| formula | space group | system | functional | remark | result |
|---|---|---|---|---|---|
| amorphous In-Ga-Zn oxide (In:Ga:Zn = 2:1:1) | - | In atom (neighbours O at 2.11, 2.14, 2.17, 2.23, 2.24 and 2.33 Å; nearest metal Ga at 3.21 Å; 4.48 Å from the defect) at an O vacancy (charge +1; the missing O was bonded to 3 In and 1 Ga; nearest metals In at 1.9 Å, Ga at 2.2 Å, In at 2.7 Å, In at 3.4 Å and In at 3.6 Å) | r2SCAN | not checked against measurements; a learned potential made the glass; this method's Ga and In couplings were 30 to 70% too small in two measured radicals; the isotropic part lacks core polarization; this form is never the stable one in HSE06 | isotropic hyperfine interaction with the indium-115 nucleus 42.7 MHz; ¹¹⁵In hyperfine coupling tensor principal component (smallest in magnitude) 41.0 MHz; second-strongest principal hyperfine coupling to the indium-115 nucleus 41.6 MHz; largest-magnitude eigenvalue of the In-115 hyperfine matrix 45.5 MHz |
| 4-formula-unit perovskite SrTiO3 cell containing 2 In in place of Ti and 1 vacant O site | - | lowest-energy config. found, stress = 0, SG Cm, pseudocubic a ≤ b ≤ c | LDA | the same calculation in PBEsol on the r2SCAN+rVV10 structure missed its lab check | optical dielectric constant ε_opt (E ∥ a) 4.61; ion-clamped dielectric constant along b 4.68; clamped-ion dielectric constant in the c direction 4.45 |
| Si(100)-(2×1), with one Cl on each dimer atom | - | etch step (*Si)2(*SiCl)SiCl → the surface without it + SiCl2(g) (SiCl2 leaving, with its neighbour's Cl; biaxially strained by -2%), 1.14 nm² cell | r2SCAN+rVV10 | this method missed its lab check on desorption; for the first to leave a perfect terrace | rxn energy (to sep. products) 5.19 eV |
| a-SiC:H with 42 at.% H (modeled as Si40C44H60) | - | reaction Si-CH3 + H2O → Si-OH + CH4 of one molecule with one Si-CH3 bond, at one 1.88 Å bond picked as typical, with the attacked Si bonded to 4 C, and the leaving C to 3 H and 1 Si at angles of 106°, 108° and 120° to the bond, with the molecule beside it, before it reacts | r2SCAN+rVV10 | the glass is a bond-switching model | interatomic distance from the attacked Si center to the leaving-group C 1.89 Å; Si···O separation of the attacked centre and the guest molecule's O 3.74 Å; distance between the O of the molecule and the transferred H 0.97 Å; distance between the leaving C and the transferred H 2.80 Å |
| gas-phase reaction SiH3(OiPr) → SiH2(OiPr) + H | - | - | a collision-limit estimate on PBE0-D3(BJ) | not checked against measurements | log10(k∞,max/s⁻¹) at 200 °C -23.5; log10(k∞,max/s⁻¹) at 300 °C -16.4; log10(k∞,max/s⁻¹) at 400 °C -11.5 |
| bare NiAl(110) | - | C atom (bonded to 3 H and N; one of 8 alike) of intact adsorbed Sn(NMe2)4, coverage 1.08 per nm² | PBEsol ΔSCF on r2SCAN+rVV10 geometries | its lab check passed, but had no case like this; partly dissociated, with a bond stretched by over 18% | carbon 1s electron binding energy below the Fermi level after calibration against a single experimental peak 285.15 eV |
| entrance-channel complex of the gas-phase ScCl3 + HI → ScCl2I + HCl protolysis | - | S = 0 | PBE0-D3(BJ)//ωB97X-D3(BJ) | not checked against measurements | enthalpy minus the summed enthalpies of the isolated reactants, all at 298 K -56.6 kJ mol⁻¹ |
| CH3F adsorption on Ru/Si-terminated CsCl-type RuSi(110) | - | - | RPBE//rev-vdW-DF2 | the same calculation in rev-vdW-DF2 missed its lab check | chemisorption or physisorption energy (negative if bound) 0.13 eV; formation energy relative to CH4(g), HF(g) and H2(g) 1.34 eV |
| the aqueous equilibrium [Cd(H2O)7]²⁺ + F⁻ ⇌ [CdF(H2O)5]⁺ + 2 H2O | - | - | LC-ωPBE-D3(BJ)/SMD//B3LYP-D4 with no outer waters | the same calculation in ωB97M-V/SMD missed its lab check; the method's mean absolute error on like measurements is 8.8 log units | log10 K_assoc at T = 25 °C 13.4 |
| atomic I adsorbed on Ni/Si-terminated NiSi(010) (axes b < a < c) | - | - | r2SCAN+rVV10//rev-vdW-DF2 | the same calculation in rev-vdW-DF2 missed its lab check on binding energies | harmonic Gibbs free energy of adsorption at 10 Pa and 200 °C -1.84 eV; harmonic Gibbs free energy of adsorption at 10 Pa and 300 °C -1.63 eV; harmonic Gibbs free energy of adsorption at 10 Pa and 400 °C -1.43 eV |
| the gas-phase reaction PdMe2(PMe3)2 → PdMe2(PMe3) + PMe3 | - | - | a collision-limit estimate on ωB97M-V//PBE0-D3(BJ) | not checked against measurements | log10(k∞,max/s⁻¹) at 200 °C 4.6; log10(k∞,max/s⁻¹) at 300 °C 7.3; log10(k∞,max/s⁻¹) at 400 °C 9.1 |
| Ga/Lu co-substituted wurtzite AlN with cation-site fractions of 4.17% Ga and 4.17% Lu | - | fully relaxed, single Al44Ga2Lu2N48 SQS | r2SCAN+rVV10 | - | cell volume normalized per cation site 21.26 Å^3; c/a ratio 1.598; average internal parameter u 0.3823 |
| bare Mo(110) | - | reaction SiHMe3 → SiMe3* + H* (dissociative adsorption), 1.12 nm² cell | r2SCAN+rVV10 | - | ZPE correction to the reaction energy, separated reactants → product -0.06 eV |
| isolated neutral Y–Ba atom pair | - | zero of energy at infinitely separated atoms, lowest electronic state obtained | scalar-relativistic PBE0 | not checked against measurements | energy relative to the separated atoms at R = 2.4 Å 0.954 eV; energy relative to the separated atoms at R = 2.6 Å 0.037 eV; energy relative to the separated atoms at R = 2.8 Å -0.382 eV |
| tetragonal MoSi2(112) slab, Si-terminated, with adsorbed atomic Cl | - | - | r2SCAN+rVV10//rev-vdW-DF2 | the same calculation in rev-vdW-DF2 missed its lab check on binding energies | harmonic Gibbs free energy of adsorption at 10 Pa and 200 °C -2.90 eV; harmonic Gibbs free energy of adsorption at 10 Pa and 300 °C -2.70 eV; harmonic Gibbs free energy of adsorption at 10 Pa and 400 °C -2.50 eV |
| Pca2_1 ZrO2 (100) slab in vacuum (4 cation layers) | - | bulk P along [001], H2O surface density of 2 per 26 Å² on each of the two faces | r2SCAN+rVV10 | this method missed its lab check | surface energy γ (mean of both faces, relative to the crystal and free H2O at 0 K) -0.1 J/m^2; total-energy change on adsorption per H2O added to the pristine slab (negative if stabilizing) -1.790 eV |
| AlPd | P2_13, cubic | Pd_Al–V_Al defect complex | RPBE | not checked against measurements | E_bind (> 0 is attractive) for Al vacancy and Pd on Al's site 0.23 eV |
| low-density amorphous structure of InGaZnO4 at 4.75 grams per cubic centimetre | - | O atom (bonded to 1 In, 1 Ga and 2 Zn at 1.84 to 2.20 Å), defect-free quenched configuration #1 | r2SCAN | such values missed their lab check; a learned potential made the glass | oxygen-17 quadrupolar coupling C_Q 4.37 MHz; η (EFG) 0.54 |
| intermediate of the gas-phase oxidative addition Rh(acac) + H2 → RhH2(acac) | - | triplet, with both the old and the new bonds; acac: acetylacetonate | r2SCAN-D4//ωB97X-D3(BJ) | not checked against measurements; a ground state's spin is unsure | enthalpy minus the summed enthalpies of the isolated reactants, all at 298 K -100.9 kJ mol⁻¹ |
| amorphous TiO2 surface with an OH density of 4.1 nm⁻² | - | reaction O-H* + TiCl4 → O-TiCl3* + HCl at a full inhibitor layer of bis(dimethylamino)dimethylsilane (bound by SiMe2(NMe2)2 + H* → SiC4H12N* + C2H7N; 2.0 per nm²), less one molecule per cell,, 1.46 nm² supercell | rev-vdW-DF2//r2SCAN+rVV10 | not checked against measurements; one patch of a glass that a learned potential made | transition-state energy referenced to the reactants at infinite separation -0.36 eV; E_TS − E_IS, with the adsorbed state as initial state (IS) 0.48 eV; ΔE_TS, inhibited minus uninhibited surface, each at its best site 0.45 eV; energy change of reaction from isolated reactants to adsorbed products -0.86 eV; ΔE, separated reactants → separated products -0.43 eV |
| the gas-phase oxidative addition CuCp + H2 → CuH2Cp | - | - | r2SCAN-D4 on a saddle from the learned potential OrbMol-v2 | not checked against measurements; DFT didn't confirm this saddle | transition-state electronic energy relative to the separated reactants (triplet path) 201.0 kJ/mol |
| the gas-phase dissociative electron attachment e⁻ + CBrI2 → CBrI + I⁻ | - | - | CCSD(T)//ωB97X-D3(BJ) | not checked against measurements | thermochemical threshold at 0 K -1.20 eV |
| 4H-SiC | P63mc | B on Si's site next to a vacancy of C, 4H polytype, charge +1, on the C site with 4 Si at 1.88 to 1.90 Å and the Si site with 4 C at 1.89 to 1.90 Å, atom: Si with 3 C at 1.86 to 1.87 Å, 1.9 Å from the defect | HSE06 ΔSCF on r2SCAN geometries | such values missed their lab check; the frozen core may make Si's shifts 10 to 20% too large | Si 2p XPS chemical shift vs. the equivalent site in the defect-free crystal 0.57 eV; Si 2p core-level binding energy shift relative to the average over Si sites in the perfect crystal 0.55 eV |
| initially clean RuAl(110) after adsorption of 23.9 H atoms per nm² | - | reaction H(g) → H(surface), 1.00 nm² surface cell | rev-vdW-DF2//r2SCAN+rVV10 | r2SCAN+rVV10 missed its lab check; r2SCAN+rVV10's magnetism here may be an artefact | mean differential reaction energy over the range from zero to this coverage -2.84 eV |